Crystal, Symmetry, System, Theory, Mean Sn–neighbor distance (4 nearest neighbors) [angstrom], Mean Hf–neighbor distance (4 nearest neighbors) [angstrom]
HfSnGeSiO8, #3, 2/2 SL, PBEsol, 2.110, 2.104